compound & symmetry & system & method & remark & result & measured \\
\hline
Ga4P2AsSb & R3m & - & MACE-MPA-0+D3(BJ) (machine-learned potential) & doubtful: the cell is unstable against strain in DFT & c44 32.01 GPa; VRH Poisson's ratio 0.294; empirically estimated Vickers hardness 5.091 GPa; longitudinal sound speed in the polycrystalline material 4.856 km/s; polycrystalline shear wave velocity 2.625 km/s; θD from elastic constants 307.6 K & - \\
TaWSe2Te2 & P3m1 & - & PBE+D3(BJ) & - & formation energy -0.40 eV per atom & - \\
WMoTe4 & C2/m & -1.6% uniaxial strain along [001] & rev-vdW-DF2 & - & calculated direct band gap 0.952 eV & - \\
YAl3N4 & Pm-3m & - & DFT (r2SCAN) & - & average volume per atom 10.4 Å^3/atom & - \\
Fe5Ni & Cmmm & - & PET-OMat-S (machine-learned potential) & - & average volume per atom 11.6 Å^3/atom & - \\
InScNP & P3m1 & under biaxial strain of +2.25% in the (0001) plane & DFT (PBE) & - & strain energy per atom 9.827 meV atom⁻¹; mean biaxial stress (tension positive) 3.507 GPa & - \\
ZrNbN2 & P4/mmm & - & DFT (PBEsol) & - & a-axis lattice constant 3.156 Å; lattice parameter c 4.470 Å; density 7.915 g/cm^3; mean nearest-neighbour (NN) spacing 2.231 Å & - \\
Sn2GePb & P-4m2 & - & vdW-DF2 & - & c33 37.51 GPa; c44 14.93 GPa; VRH Poisson's ratio 0.310; longitudinal sound speed in the polycrystalline material 2.774 km/s; polycrystalline shear wave velocity 1.456 km/s; θD from elastic constants 142.2 K & - \\
WPtS2Te2 & Cm & - & PET-MAD-S 1.6 (machine-learned potential) & - & arithmetic mean of the Voigt and Reuss shear moduli 23.24 GPa; Hill-averaged Young's modulus 60.56 GPa & - \\
Cs2AlGaS4 & C2 & under biaxial strain of -1.2% in the (001) plane & DFT (PBEsol) & - & calculated direct band gap 3.205 eV & - \\
SrCoNO2 & P4/mmm & - & DFT (PBEsol) & - & a-axis lattice constant 3.995 Å; lattice parameter c 3.433 Å; density 5.834 g/cm^3; mean nearest-neighbour (NN) spacing 2.013 Å; smallest first-neighbour distance of cobalt 1.717 Å; distance from cobalt to the furthest atom in its first coordination sphere 1.717 Å & - \\
InAlPAs & Pm & - & PET-OMAD-S+D3(BJ) (machine-learned potential) & - & average volume per atom 23.4 Å^3/atom & - \\
Al2PSb & R3m & - & PBEsol+D3 & - & calculated bandgap energy 0.38 eV & - \\
AgCuZrS3 & Cmcm & with the lattice vectors of KCuZrS3 & DFT (PBE) & - & mean nearest-neighbour (NN) spacing 2.416 Å; average nearest-neighbor distance at the 13-coordinate Ag site 3.515 Å & - \\
Mg3ZnO4 & Cmmm & -2.4% uniaxial strain along [010], other dimensions held & DFT (PBE) & - & strain energy per atom 5.111 meV atom⁻¹; longitudinal stress in uniaxial tension (+) or compression (−) -6.959 GPa & - \\
YGa2InN4 & P2/m & - & DFT (PBEsol) & - & θD from elastic constants 408.5 K & - \\
nitratine (nitrate of soda) & - & [11-20] axis strained by +1%, remaining dimensions unchanged & DFT (PBEsol) & - & strain energy per atom 0.010 meV atom⁻¹; longitudinal stress in uniaxial tension (+) or compression (−) 0.612 GPa & - \\
Ir3Cu3Al2 & R-3m & - & PET-OMat-S (machine-learned potential) & - & formation energy -0.14 eV per atom & - \\
Ge8SSe7 & Pm & - & hybrid DFT (HSE06) & - & calculated bandgap energy 1.17 eV & - \\
HfSnSi2O8 & I-4m2 & - & DFT (PBEsol) & doubtful: it includes the strain energy of another functional's geometry & formation energy -2.77 eV per atom & - \\
WTiO4 & Cmmm & +2% [010] uniaxial strain & PET-MAD-S 1.6 (machine-learned potential) & - & average volume per atom 10.9 Å^3/atom & - \\
Fe3Ni2 & C2/m & under biaxial strain of +2.4% in the (100) plane & DFT (PBEsol) & doubtful: the cells may differ in a second way, such as a distortion that only some of them made, so their differences needn't come from the stated change & mean nearest-neighbour (NN) spacing 2.366 Å; smallest first-neighbour distance of nickel 2.317 Å; distance from nickel to the furthest atom in its first coordination sphere 3.136 Å; perpendicular strain ε⊥ along the (100) normal -2.657 % & - \\
Zn2SiO4 & Fd-3m & - & PBE+D4 & doubtful: it includes the strain energy of another functional's geometry & formation energy -2.02 eV per atom & Zn2SiO4 (R-3): formation enthalpy = -1644 kJ/mol \\
Ni4AgCuSn2 & P4/mmm & +0.5% [100] uniaxial strain & DFT (PBEsol) & - & lattice parameter c 6.240 Å; density 9.914 g/cm^3; mean nearest-neighbour (NN) spacing 2.574 Å; smallest first-neighbour distance of silver 2.650 Å; distance from silver to the furthest atom in its first coordination sphere 3.120 Å; average lateral strain -0.245 % & - \\